First-principles data

1. germanium arsenide (space group I4mm, no. 107): r²SCAN permittivity at 633 nm (ε1) 4.3, permittivity at 633 nm (ε2) 23